crystal & symmetry & system & method & remark & electron band mass [m0] & expt. \\
\hline
germanium monosulfide & - & freestanding sheet & WC & - & 0.31 & - \\
CdSnO2 & P4mm & on the lattice of MgSnO2 & LDA & - & 0.32 & - \\
double perovskite BYNO & - & (111) plane strained biaxially by +2% & GGA-PBEsol & doubtful: the result may have an error that comes from the set-up or the analysis & 0.64 & - \\
orthorhombic silicon disulfide & - & under an applied pressure of 4 GPa & LDA & - & 0.60 & - \\
tetragonal Pb$_{2}$SnTiO$_{6}$ & P4/mmm, #123 & - & GGA-PBE & doubtful & 0.76 & - \\
tetragonal BaFCl & P4/nmm, #129 & - & PW91 & - & 0.57 & - \\
15R-silicon carbide & - & [0001] axis strained by +1%, remaining dimensions unchanged & WC & - & 0.35 & unstrained SiC (15R, R3m): electron mass 1 m_e \\
Ca6O4SeS & P-3m1 & - & PBE+D3(BJ) & - & 0.46 & - \\
trigonal AgCuBr$_{2}$ & P3m1, #156 & (0001) plane strained biaxially by +1% & optB88-vdW & - & 0.18 & - \\
rutile hafnia & - & uniaxial strain ∥ [110]: +2% & GLLB-SC & - & 0.84 & - \\
orthorhombic ordered Ba$_{0.5}$Sr$_{0.5}$ZrO$_{3}$ & Amm2, #38 & uniaxial strain ∥ [010]: +1.5% & GGA-PBE & doubtful: differences from other cells or methods may come from unequal k-meshes, smearings or other settings & 0.54 & - \\
monoclinic ordered ZnS$_{0.25}$Se$_{0.375}$Te$_{0.375}$ & Pm, #6 & - & GLLB-SC & - & 0.12 & - \\
Sn3S4Se2 & - & sheet, +1.5% uniaxial strain in its plane, at right angles to a shortest lattice vector, other dimensions held & GGA-PBEsol & - & 0.36 & - \\
orthorhombic ordered PbZr$_{0.5}$Ti$_{0.5}$O$_{3}$ & Pmm2, #25 & - & LDA & doubtful & 0.86 & - \\
monoclinic cuprous chromite & C2/m, #12 & (001) plane strained biaxially by +1% & GGA-PBEsol & - & 0.87 & - \\
hexagonal K$_{6}$ZnS$_{4}$ & P6$_{3}$mc, #186 & - & r²SCAN & - & 0.41 & - \\